Computed values

| crystal | symmetry | case | theory | cleavage energy E<sub>cl</sub> [J/m2] |
|---|---|---|---|---|
| 4H-stannic sulfide | - | 2D form, 3 layers | r2SCAN+D3(BJ) | 0.3 |
| InS | P63/mmc | sheet, 4 layers | PBE+D3(BJ) | 0.3 |